DFT results

Within HSE06, Na on Al's site in wurtzite AlN (P63mc) (charge -1, spin 1/2, about Cs symmetry, nucleus: Al with 4 N at 1.87 to 1.88 Å, 1.88 Å from the atom with the most spin, mean of 2 alike) is found to have a quadrupole coupling eQVzz/h of ²⁷Al of 4.14 MHz, a field-gradient asymmetry η of 0.73, a net spin on the atom (in its Voronoi cell) of -0.003 electrons, a net s spin on the atom (in its PAW sphere) of -0.003 electrons, a net p spin on the atom (in its PAW sphere) of -0.006 electrons and a net d spin on the atom (in its PAW sphere) of 0.004 electrons. Within r2SCAN, the 15 O atoms (those within 4 Å of the defect) at an O vacancy with one H 2.4 Å away (charge -1; as H on metal; the missing O was bonded to 3 In and 1 Ga; the metals nearest to the vacant site are Ga at 1.4 Å, In at 1.9 Å, In at 2.1 Å, In at 2.5 Å and Ga at 3.4 Å) in non-crystalline InGaZnO<sub>4</sub> (remark: not checked against measurements; a learned potential made the glass; it may ionize in a larger cell; metals trap two of the electrons, and in HSE06 such forms are almost never as stable as charge +1; without the cell's charged background, about 0.2 eV higher per unit of positive charge) is found to have a mean initial-state O 1s binding-energy shift (relative to the same atoms without the defect) of -0.12 eV. Within r2SCAN, the (001) face of tetragonal titanium dioxide (No. 141) (anatase structure, 19.2 Å slab, relaxed in the 1×1 cell, cut between atomic planes 1.58 Å apart, with O outermost on both sides, for the O atom 0.93 Å below the outermost atom) is found to have an outward displacement from the bulk site of -0.02 Å, a lateral displacement from the bulk site of 0.18 Å, a Bader charge of -1.19 e and a shortest O-Ti distance of 1.938 Å. Within rev-vdW-DF2, the band of the antisymmetric Al-O stretch of O bonded to three Al and Hf (mixed with the Al-O stretch of O bonded to three Al and Hf; Hf-O stretch of O bonded to three Al and Hf; the lower in wavenumber of 2 such; one mode per cell) at the reacting site before the step HfCl3* → HfCl2* + Cl* (earlier: HfCl4 dissociates at its bond to Cl) on clean (0001) face of α-phase Al<sub>2</sub>O<sub>3</sub> (1.4 nm² supercell) (remark: other bonds also changed, which the equation doesn't show) is found to have a mean length of the stretching bonds of 1.835 Å. In-doped wurtzite ZnO with In on 12.5% of cation sites and charge-compensating vacancies on 6.25% of cation sites (σ = 0, Zn<sub>39</sub>In<sub>6</sub>O<sub>48</sub> SQS (one configuration), homogeneous P reversal, wurtzite → h-BN-like → inverted wurtzite) was studied in r2SCAN+rVV10, where its volume per cation site (at the transition state) equals 23.16 Å³, its c/a ratio (at the transition state) equals 1.315 and its calculated band gap (at the transition state) equals 1.3 eV. the CoCl<sub>2</sub>⁻/CoCl<sub>2</sub>(thf) DEA channel (gas phase, intact THF as the neutral fragment) (thf: tetrahydrofuran) was studied in B2GP-PLYP-D3(BJ)//ωB97X-D3(BJ) (remark: not checked against measurements; spin-contaminated), where its thermochemical threshold energy at 0 K equals -1.62 eV. Sb substituting for Si at the coincidence interface of Si-terminated NiSi2(111) with N-terminated TiN(111) (substituting on the most open Si site, one solute atom per 0.88 nm², matched at 7:12 surface cells, rotated by 10.9°, TiN strained by -2.8% and -2.8%) was studied in r2SCAN (remark: not checked against measurements; an idealized interface, with no sites tried inside the TiN), where its segregation energy from a substitutional site in bulk NiSi2 (negative if bound) equals -1.23 eV. Cleavage through a sheet of interstitial H in the (111) plane of Rh (Fm-3m) (5.33 H per nm² or 1 per 3 primitive cells of the plane, neutral cell, cut between atomic planes 2.19 Å apart) was studied in RPBE on rescaled r2SCAN geometries (remark: not checked against measurements; may be of another magnetic state), where its relaxed work of separation (both faces together) equals 3.04 J/m². the reactant complex of the gas-phase oxidative addition Rh(Me-amd)(CO) + SiH2Cl2 → RhH(Me-amd)(SiHCl2)(CO) (singlet; Me-amd: N,N'-dimethylacetamidinate) was studied in PW6B95-D3(BJ)//ωB97X-D3(BJ) (remark: not checked against measurements), where its enthalpy at 298 K relative to the separated reactants equals -92.8 kJ/mol. An In atom (bonded to 4 O at 2.06 to 2.22 Å and 1 N at 2.16 Å; bonded to the added N; 6.4 Å into the amorphous In3GaZn2O8 from the interface) at an O vacancy with added N (charge -1; 6.8 Å into the amorphous In3GaZn2O8 from the interface) in a stack of bilayer of a-Al<sub>2</sub>O<sub>3</sub> on top of a-In<sub>3</sub>GaZn<sub>2</sub>O<sub>8</sub> was studied in PBEsol ΔSCF on HSE06 geometries (remark: atoms' shifts narrowly missed their lab check; one small model of the interface; includes a wider rearrangement of the stack), where its core-level In 3d binding-energy shift (relative to the mean line inside the amorphous In3GaZn2O8 without the defect) equals -0.53 eV, its initial-state part of the In 3d shift (relative to the mean line inside the amorphous In3GaZn2O8 without the defect) equals -0.43 eV and its final-state (screening) part of the In 3d shift (relative to the mean line inside the amorphous In3GaZn2O8 without the defect) equals -0.10 eV. Within r2SCAN, a defect pair of a Be interstitial defect and Fe incorporated on the Ga sublattice in gallium nitride (most stable geometry for each charge state) (remark: not checked against measurements) is found to have a transition level above valence band (+1/0) of 2.19 eV, a pressure coefficient of the transition level's height above the valence band (+1/0) of 21 meV/GPa and a pressure coefficient of the transition level's depth below the conduction band (+1/0) of 15 meV/GPa. Within r2SCAN+rVV10, wurtzite AlN with 25% Mg and 25% Sn on the cation sublattice (stress-free, single Al<sub>24</sub>Mg<sub>12</sub>Sn<sub>12</sub>N<sub>48</sub> special quasirandom structure, lowest-barrier path found without constraints for polarization reversal in 48 formula units) is found to have a volume per cation site (at the transition state) of 24.45 Å³, a c/a ratio (at the transition state) of 1.607 and a calculated band gap (at the transition state) of 0.9 eV. 2H-MoTe2 (P63/mmc) with V on 4.17% of the Mo sites (5.4×10²⁰ cm⁻³) (bulk layered crystal, periodic array of neutral dopants, at the undoped r2SCAN+rVV10 lattice, no spin-orbit coupling) was studied in r2SCAN on r2SCAN+rVV10 geometries (remark: the same calculation in HSE06 missed its lab check; the sampled k-points may miss some valleys), where its optical effective mass of the holes equals 1.47 m_e and its unscreened plasma energy equals 0.713 eV. Within rev-vdW-DF2, the band of the bend of OH bonded to Si (the lower in wavenumber of 2 such; one mode per cell) at the reacting site after the step O-H* + SiMe2(NMe2)2 → O-SiMe2(NMe2)* + HNMe2 on (101) surface of α-cristobalite SiO<sub>2</sub> with 4.9 Q³ silanols/nm² (1.6 nm² supercell) (remark: such values missed their lab check in r2SCAN+rVV10; the product may have lower forms) is found to have a harmonic wavenumber of 1042 cm-1. Within HSE06 on r2SCAN geometries, an O atom (neighbours Zn at 1.96 Å (which has 4 O), In at 2.15 Å (5 O), In at 2.15 Å (4 O), Zn at 2.21 Å (5 O); 2.2 Å from the defect) at an O vacancy (charge +2; the missing O was bonded to 1 In and 3 Zn; nearest metals Zn at 2.0 Å, Zn at 2.1 Å, Zn at 2.5 Å, In at 2.8 Å and In at 2.9 Å) in a-InZnO (In:Zn = 1:2) (remark: such values missed their lab check; a learned potential made the glass; includes a lasting rearrangement of the glass) is found to have a quadrupole coupling C_Q of ¹⁷O of 3.34 MHz and a field-gradient asymmetry η of 0.53. Within r2SCAN, a defect pair of a substitutional Sb impurity and a substitutional Au impurity in silicon (net magnetization 2 μB (q = 0), 1 μB (q = -1)) (remark: the spin is unsure; from an extrapolated curve; such barriers missed their lab check, and real ones can be far lower) is found to have a Marcus capture barrier (hole capture at charge -1) of 0.38 eV. an O vacancy near the interface of amorphous Al<sub>2</sub>O<sub>3</sub> on monolayer MoS<sub>2</sub> (site in the amorphous Al<sub>2</sub>O<sub>3</sub> film, 6.3 Å off interface 2, CN = 3 (Al)) was studied in r2SCAN+rVV10 (remark: one site in one model; includes a wider rearrangement of the stack; not converged with the cell's size; an unsure charge correction; a lower structure may be missing; the same calculation in HSE06 missed its lab check), where its effective correlation energy U (charge +1) equals -2.50 eV. Ni in place of one Mo atom 1.4 Å below the Mo(100) surface was studied in rev-vdW-DF2, where its height of Ni above the clean surface's top atoms equals -1.90 Å, its displacement of Ni from the lattice site equals 0.47 Å, its distance from Ni to the nearest Mo equals 2.51 Å, its Bader charge of Ni equals -0.50 e and its largest displacement of a host atom equals 0.77 Å. Within r2SCAN on HSE06 geometries, a substitutional Cu impurity in germanium (at the measured lattice, charge -2, spin 1/2, about Cs symmetry, nucleus: Ge with 1 Cu at 2.30 Å and 3 Ge at 2.43 to 2.47 Å, 3.73 Å from the atom with the most spin, mean of 2 alike) (remark: probably depends on the cell's size; sensitive to the k-mesh; the isotropic part lacks core polarization) is found to have an isotropic ⁷³Ge hyperfine coupling a of -18.0 MHz and an axial ⁷³Ge hyperfine coupling b (A∥ = a + 2b) of -2.01 MHz. An isolated 1.11 nm thick (001) slab of tetragonal HfAl<sub>3</sub> (No. 139) (D0_22, 5-layer slab with Al termination on both sides, T = 300 K, transport along [110]) was studied in r2SCAN (remark: not checked against measurements), where its ballistic conductance per width (Fermi level shifted by -0.2 eV) equals 6.14 G₀/nm, its ballistic conductance per width (Fermi level shifted by -0.1 eV) equals 6.27 G₀/nm, its ballistic conductance per width (Fermi level shifted by +0.1 eV) equals 6.68 G₀/nm and its ballistic conductance per width (Fermi level shifted by +0.2 eV) equals 5.90 G₀/nm. a single Sb adatom at a close-packed step on the Ni(100) surface was studied in transition-state theory on RPBE (remark: the same calculation in r2SCAN+rVV10 missed its lab check on barriers; the prefactor is assumed, and may be tenfold off), where its rate per path of descending the step by exchange (25 °C) equals 0.0023 s⁻¹, its rate per path of descending the step by exchange (100 °C) equals 2.4 s⁻¹, its rate per path of descending the step by exchange (250 °C) equals 6700 s⁻¹ and its rate per path of descending the step by exchange (400 °C) equals 540000 s⁻¹. AlH(CH<sub>3</sub>)<sub>2</sub>I* + Cu* ⟶ Al(CH<sub>3</sub>)<sub>2</sub>I* + CuH* on the mixed Al-Cu termination of the η2 phase of CuAl, (001) with axes b < c < a was studied in r2SCAN+rVV10//rev-vdW-DF2 (remark: the same calculation in rev-vdW-DF2 missed its lab check; the saddle is only one stage's, and another may be higher; the barrier may be too low, as DFT didn't follow the whole path; DFT didn't follow the whole path; the top lies below the separated reactants or products), where its activation barrier from the separately adsorbed reactants equals -0.06 eV. Within r2SCAN + T-matrix and Boltzmann transport, Er incorporated on the Ge sublattice in zinc-blende GeSi (1×10²⁰ cm⁻³ of off-center erbium in the +1 charge state, ordered host model, no scattering by free electrons or holes) (remark: this method missed its lab check on dopants that give free carriers; the real, disordered material conducts heat much less well; sensitive to a small gap between the defect's levels) is found to have a mean phonon-defect scattering rate from the mass change alone (0.5 THz) of 0.017 ns⁻¹, a mean phonon-defect scattering rate from the mass change alone (1 THz) of 0.35 ns⁻¹, a mean phonon-defect scattering rate from the mass change alone (1.5 THz) of 2.9 ns⁻¹, a mean phonon-defect scattering rate from the mass change alone (2 THz) of 29 ns⁻¹, a mean phonon-defect scattering rate from the mass change alone (3 THz) of 56 ns⁻¹ and a mean phonon-defect scattering rate from the mass change alone (4 THz) of 33 ns⁻¹. the surface step Ir(cyclo[CH<sub>2</sub>CHCHCHCHCH])(C5H4Me)* → Ir(C5H4Me)* + cyclo[CH<sub>2</sub>CHCHCHCHCH]* on Ir(100) was studied in RPBE//rev-vdW-DF2 (remark: this method puts whole depositions too far uphill; a bond is so stretched that an adsorbate may be little more than its pieces; an adsorbate's ring lies on the surface, and has nearly left its metal), where its reaction energy (each species adsorbed separately) equals -1.75 eV. The removal of one surface atom as InO(g) on O adsorbed on clean InP(110), coverage 0.7 nm⁻² (surface unit cell of 1.47 nm²) was studied in HSE06//r2SCAN+rVV10 (remark: not checked against measurements; an upper bound; this coverage is unstable against its neighbours, or a lower structure was missed), where its removal energy (at the easiest site found, with any ligands taken from the surface) equals 5.49 eV. orthorhombic titanium disilicide (No. 63) (C49 structure, axes a < c < b, shear on (001) along [100], all other stresses relaxed) was studied in r2SCAN, where its lowest phonon frequency (over a small supercell's wavevectors without the translations, negative if imaginary, at 10.5% shear strain) equals 4.23 THz and its lowest phonon frequency (over a small supercell's wavevectors without the translations, negative if imaginary, at 14% shear strain) equals 3.55 THz. Within r2SCAN, an O atom (bonded to 3 In and 1 Ga; 2.72 Å from the defect) at an O vacancy holding two H (charge 0; as two H on metals; the missing O was bonded to 2 Ga and 1 Zn; nearest metals Ga at 1.6 Å, Ga at 2.1 Å, Zn at 2.1 Å, Ga at 3.2 Å and In at 3.5 Å) in amorphous In-Ga-Zn oxide (In:Ga:Zn = 10:1:1) (remark: such values missed their lab check; a learned potential made the glass; includes a lasting rearrangement of the glass) is found to have a quadrupole coupling C_Q of ¹⁷O of -1.75 MHz and a field-gradient asymmetry η of 0.76. A Zn atom (bonded to 5 O; 2.33 Å from the defect) at interstitial H (charge +1; as a hydroxyl; nearest metals Zn at 2.2 Å, Zn at 2.3 Å, Zn at 2.5 Å, Zn at 2.8 Å and Zn at 2.9 Å) in a-InZnO (In:Zn = 1:5) was studied in r2SCAN (remark: not checked against measurements; a learned potential made the glass; without the cell's charged background, about 0.2 eV higher per unit of positive charge; with the core hole its sign may differ), where its initial-state Zn 1s binding-energy shift (relative to its element's mean in the defect-free film) equals 0.03 eV and its initial-state Zn 1s binding-energy shift (relative to the same atom without the defect) equals 0.01 eV. cubic sodium chloride (No. 225) (sheared along [1-10] on (110), cell otherwise free to relax) was studied in r2SCAN (remark: past the first instability in r2SCAN), where its strain energy (at 14.9% shear strain) equals 32.2 meV/atom, its strain energy (at 15.8% shear strain) equals 35.6 meV/atom, its strain energy (at 16.6% shear strain) equals 39.0 meV/atom, its strain energy (at 17.5% shear strain) equals 42.4 meV/atom, its strain energy (at 18.4% shear strain) equals 46.0 meV/atom and its strain energy (at 19.2% shear strain) equals 49.5 meV/atom. Within r2SCAN+rVV10, Mg/Zr co-doped rocksalt Al<sub>0.75</sub>Sc<sub>0.25</sub>N with 8.33% Mg and 8.33% Zr on the cation sites (fully relaxed, single Al<sub>28</sub>Sc<sub>12</sub>Zr<sub>4</sub>Mg<sub>4</sub>N<sub>48</sub> SQS) (remark: the same calculation in HSE06 missed its lab check) is found to have a calculated band gap (counting any defect levels) of 1.5 eV. Ag incorporated on the In sublattice in bixbyite indium oxide (In site with O coordination number 6 and average bond distance 2.18 Å, supercell moment 0 μB for charge +2, 1 μB for charge +1) was studied in r2SCAN (remark: the carrier changes its orbital on the way; the host also self-traps holes; such barriers missed their lab check, and real ones can be far lower), where its classical capture barrier from the configuration-coordinate curves (hole capture at charge +1) equals 0.14 eV and its Marcus capture barrier (hole capture at charge +1) equals 0.14 eV. The etch step *Zr + *NH2 + HF(g) → *Zr-F + NH3(g) (HF turning NH2 into NH3; once the site has reacted with 2 HF) on bare ZrN(100) surface (surface unit cell of 1.36 nm²) was studied in r2SCAN+rVV10 (remark: not checked against measurements), where its activation barrier (from the adsorbed state) equals 0.35 eV, its transition-state energy (relative to the separated reactants) equals -0.60 eV and its reverse barrier (from the adsorbed products) equals 1.58 eV.